DFT results

formula  symmetry  system  functional  result
Sc6Zn6SnPb2  C2/m  -  PBEsol  ΔHf -0.42 eV per atom
PbGe14Si  P3m1  under 1 GPa  HSE06  calculated E_gap 0.00 eV